First-principles data

According to r²SCAN, CsCd4Bi3 (space group P4/mmm) (on the lattice of RbCd4Bi3) has a mean distance to the nearest neighbour of 3.102 Å and a mean distance from the Cs site to its 20 nearest neighbours of 4.368 Å.